{"compound": "the reaction N2O* → N2* + O* on Ru(0001) precovered with 1.3 PhEt per nm²", "system": "1.59 nm² cell, PhEt: ethylbenzene", "method": "rev-vdW-DF2", "transition-state N–O bond length for the bond being broken [Å]": 1.68, "ν_imag of the transition state (magnitude, slab frozen) [cm-1]": 438, "transition-state net Bader charge of the adsorbate [e]": -1.30, "ΔE_ZPE‡ for the forward reaction [eV]": -0.03}